Computed values

- single gas-phase pair of neutral C and Mg atoms, lowest state found, referenced to the free atoms: scalar-relativistic LDA (remark: not checked against measurements) interaction energy (1.3 Å apart) 6.584 eV, interaction energy (1.4 Å apart) 3.561 eV, interaction energy (1.5 Å apart) 1.286 eV, interaction energy (1.6 Å apart) -0.223 eV, interaction energy (1.8 Å apart) -1.756 eV, interaction energy (2 Å apart) -2.198 eV
- an isolated pair of neutral Li and Bi atoms, lowest electronic state found, relative to the separate atoms: scalar-relativistic Hartree-Fock (remark: not checked against measurements; lacks spin-orbit coupling, which matters here) interaction energy (1.3 Å apart) 15.54 eV, interaction energy (1.4 Å apart) 11.43 eV, interaction energy (1.5 Å apart) 8.512 eV, interaction energy (1.6 Å apart) 6.127 eV, interaction energy (1.8 Å apart) 3.101 eV, interaction energy (2 Å apart) 1.413 eV
- single gas-phase pair of neutral Ne and Nb atoms, lowest state found, referenced to the free atoms: scalar-relativistic LDA (remark: not checked against measurements) interaction energy (1.1 Å apart) 42.52 eV, interaction energy (1.2 Å apart) 28.13 eV, interaction energy (1.3 Å apart) 18.49 eV, interaction energy (1.4 Å apart) 11.81 eV, interaction energy (1.5 Å apart) 7.533 eV, interaction energy (1.6 Å apart) 4.548 eV
- an isolated pair of neutral F and Mg atoms, lowest electronic state found, relative to the separate atoms: scalar-relativistic r²SCAN (remark: not checked against measurements) interaction energy (0.1 Å apart) 8214.5 eV, interaction energy (0.15 Å apart) 4260.9 eV, interaction energy (0.2 Å apart) 2577.8 eV, interaction energy (0.25 Å apart) 1675.8 eV, interaction energy (0.3 Å apart) 1122.8 eV, interaction energy (0.35 Å apart) 769.7 eV
- single gas-phase pair of neutral Sr and I atoms, lowest state found, referenced to the free atoms: scalar-relativistic Hartree-Fock (remark: not checked against measurements) interaction energy (0.35 Å apart) 8012.4 eV, interaction energy (0.4 Å apart) 5510.7 eV, interaction energy (0.45 Å apart) 3931.3 eV, interaction energy (0.5 Å apart) 2911.3 eV, interaction energy (0.6 Å apart) 1703.9 eV, interaction energy (0.7 Å apart) 1022.5 eV
- single gas-phase pair of neutral Sr and Os atoms, lowest state found, referenced to the free atoms: scalar-relativistic LDA (remark: not checked against measurements; lacks spin-orbit coupling, which matters here) interaction energy (1.1 Å apart) 136.3 eV, interaction energy (1.2 Å apart) 83.72 eV, interaction energy (1.3 Å apart) 50.93 eV, interaction energy (1.4 Å apart) 30.21 eV, interaction energy (1.5 Å apart) 17.12 eV, interaction energy (1.6 Å apart) 8.994 eV
- single gas-phase pair of neutral Zn and I atoms, lowest state found, referenced to the free atoms: scalar-relativistic LDA (remark: not checked against measurements) interaction energy (0.3 Å apart) 9576.6 eV, interaction energy (0.35 Å apart) 6441.4 eV, interaction energy (0.4 Å apart) 4536.2 eV, interaction energy (0.45 Å apart) 3207.6 eV, interaction energy (0.5 Å apart) 2290.3 eV, interaction energy (0.6 Å apart) 1259.9 eV
- single gas-phase pair of neutral Br and Cs atoms, lowest state found, referenced to the free atoms: scalar-relativistic MP2 (remark: not checked against measurements) interaction energy (0.7 Å apart) 957.2 eV, interaction energy (0.8 Å apart) 583.0 eV, interaction energy (0.9 Å apart) 370.2 eV, interaction energy (1 Å apart) 245.9 eV, interaction energy (1.1 Å apart) 168.6 eV, interaction energy (1.2 Å apart) 117.4 eV